First-principles data

| crystal | theory | remark | valence offset (film less substrate) [eV] | conduction offset (film less substrate) [eV] |
|---|---|---|---|---|
| AgScO$_2$(0001) on PtF$_4$(100), fit 2 | r2SCAN+rVV10 with HSE06 band edges | - | 1.39 | 1.61 |
| K$_2$HgO$_2$(110) on Ta$_3$N$_5$(001), fit 2 | r2SCAN+rVV10 with HSE06 band edges | - | -1.06 | -0.0106 |
| ferroelectric orthorhombic ZrO$_2$(110) on AlInAs$_2$(100) [zincblende (110)] | r2SCAN+rVV10 with HSE06 band edges | - | -3.73 | 0.377 |
| GdTaO$_4$(010) on Ge(111) | r2SCAN+rVV10 with HSE06 band edges | 4f levels left out | -4.56 | 0.371 |